First-principles data

Compound	Symmetry	Case	Theory	Remark	Energy of cleavage [J/m^2]
Pt1 Se3 Te1 Zr1	Cm	isolated sheet, 2-layer stack	PBE+D3(BJ)	-	0.5
tin platinum sulfide (SnPtS4)	C2/m	isolated sheet, 2-layer stack	r2SCAN+D3(BJ)	-	0.3
As2Se3	C2/m	sheet, 1 layer	MACE-MPA-0+D3(BJ) (machine-learned potential)	-	0.4
Bi4SeTe5	P2/m	sheet, 2 layers	PET-OMat-S+D3(BJ) (machine-learned potential)	-	0.4
Sb2Te3 (antimony tritelluride)	R-3m	isolated sheet, 3-layer stack	PBE+D3(BJ)	-	0.5
1T-titanium diselenide	-	isolated sheet, 5-layer stack	r2SCAN+D3(BJ)-ATM	-	0.3
In2SeS	R3m	sheet, 1 layer	SevenNet-0+D3(BJ) (machine-learned potential)	-	0.3
Hf1 Se1 Te1	P3m1	isolated sheet, 5-layer stack	SCAN	doubtful: it includes the strain energy of another functional's geometry	0.0